- CaMgO2 (calcium magnesium oxide) (space group R-3m, No. 166): r²SCAN+rVV10 net magnetic moment 0.00 μB/atom
- Rb3AsF6 (space group C2/m): DFT (r2SCAN) net magnetic moment 0.00 μB/atom